First-principles data

compound & symmetry & case & method & remark & formation energy with the Fermi level at midgap [eV] \\
\hline
Ag3BiO3 & I41 & Ag vacancy, site 8b at 0.03 0.59 0.12, in equilibrium with the phases into which the crystal would decompose & r²SCAN with HSE06 band edges & further charges may be stable & -0.10 \\